First-principles data

r²SCAN predicts that Ta2FePt [P4/mmm] has a magnetic moment of 0.00 Bohr magnetons per atom.

r²SCAN gives monoclinic TiPaLi2S4 [#10] a magnetic moment of 0.00 Bohr magnetons per atom.

r²SCAN gives rhombohedral Pd9SrBa2 [#166] a magnetic moment of 0.06 Bohr magnetons per atom.

r2SCAN+rVV10 gives Na2Bi2US6 [C2/m] a magnetic moment of 0.00 Bohr magnetons per atom.

r²SCAN predicts that Gd5Ru19P12 [P-62m] has a magnetic moment of 0.19 Bohr magnetons per atom.

r²SCAN gives orthorhombic Sn4Cu4Gd3 [#71] a magnetic moment of 0.00 Bohr magnetons per atom.

r²SCAN predicts that Fe4CoIr [C2/m] has a magnetic moment of 2.39 Bohr magnetons per atom.

r²SCAN predicts that cubic TiHf3N4 [#221] has a magnetic moment of 0.00 Bohr magnetons per atom.

r2SCAN+rVV10 predicts that monoclinic ThCe2Na3Te6 [#12] has a magnetic moment of 0.23 Bohr magnetons per atom.

r2SCAN+U gives rhombohedral RuNi2AgO6 [#146] a magnetic moment of 0.10 Bohr magnetons per atom.

r2SCAN+U gives monoclinic CoLa2GeO6 [#14] a magnetic moment of 0.00 Bohr magnetons per atom.

r2SCAN+rVV10 gives orthorhombic CoK2S2 [#72] a magnetic moment of 0.00 Bohr magnetons per atom.

r²SCAN gives tetragonal Sn6Fe4Mg [#121] a magnetic moment of 0.00 Bohr magnetons per atom.

r²SCAN gives tetragonal Au3CoSc4 [#123] a magnetic moment of 0.09 Bohr magnetons per atom.

r²SCAN gives monoclinic GdRaF5 [#15] a magnetic moment of 1.00 Bohr magnetons per atom.

r²SCAN gives tetragonal NiCoYSi2 [#119] a magnetic moment of 0.26 Bohr magnetons per atom.

r2SCAN+U+rVV10 gives trigonal VPuTlCl6 [#163] a magnetic moment of 0.00 Bohr magnetons per atom.

r²SCAN predicts that rhombohedral Sc2YS2 [#166] has a magnetic moment of 0.15 Bohr magnetons per atom.

r²SCAN predicts that Mo3MnB4 [Pm] has a magnetic moment of 0.00 Bohr magnetons per atom.

r2SCAN+U gives rhombohedral Ni5CrP6O24 [#146] a magnetic moment of 0.00 Bohr magnetons per atom.

r2SCAN+rVV10 predicts that monoclinic CoSb2Se4 [#12] has a magnetic moment of 0.00 Bohr magnetons per atom.

r2SCAN+rVV10 predicts that K2Pu3Cl8 [C2/m] has a magnetic moment of 1.38 Bohr magnetons per atom.

r²SCAN gives orthorhombic CoLuH3 [#63] a magnetic moment of 0.00 Bohr magnetons per atom.

r²SCAN predicts that monoclinic RhCdSr2O6 [#14] has a magnetic moment of 0.00 Bohr magnetons per atom.